HfZrPt2Cu2In2 [P-4m2] by r2SCAN (remark: metallic, and in good metals electrons carry most of the heat) => ratio of bulk to shear moduli (K/G) 4.06, longitudinal wave velocity 4.14 km/s, transverse acoustic velocity 1.78 km/s, average acoustic velocity 2.01 km/s, Debye temperature 233 K, minimal lattice thermal conductivity (k_min) 0.65 W m⁻¹ K⁻¹
monoclinic AuGeAs [No. 5] by r2SCAN => average partial charge on gold by Bader partitioning -0.36 e, average partial charge on germanium by Bader partitioning 0.41 e, average partial charge on arsenic by Bader partitioning -0.05 e
Cs3TlF6 [I4/mmm] by r2SCAN => Cs 5p PDOS per atom integrated over occupied states 5.9, Cs 5p-band center vs. VBM (occupied states) -5.84 eV, Tl 6s PDOS per atom integrated over occupied states 0.6, Tl 6s-band center vs. VBM (occupied states) -4.53 eV, Tl 6p PDOS per atom integrated over occupied states 0.5, Tl 6p-band center vs. VBM (occupied states) -2.49 eV
tetragonal Rh3PdPt4 [No. 139] by r2SCAN => nearest-neighbour Rh–Pt distance 2.74 angstrom, nearest-neighbour Rh–Pd distance 2.75 angstrom
monoclinic Y2AlCrO6 [No. 14] by r²SCAN+U => hole mass m_h at 10 degrees from [10−1] 3.9 m_0, hole effective mass along the b axis 7.3 m_0, hole mass m_h at 25 degrees from [101] 8.1 m_0
2H-TaS2 [P63/mmc] by r²SCAN+rVV10 shifted to the HSE06 gap => static index of refraction (electronic only) 5.23, ion-clamped dielectric constant 27.4, real refractive index (589 nm) 2.68, Δn (long-wavelength limit) 2.925, optical birefringence at 589 nm 0.874, direct absorption onset at α = 1 μm⁻¹ 0.47 eV
monoclinic TlAgPSe3 [No. 14] by r²SCAN+rVV10 => calculated E_gap 1.68 eV
monoclinic Hf3Zr2In2 [No. 12] by r2SCAN => calculated fundamental gap including spin–orbit effects 0.00 eV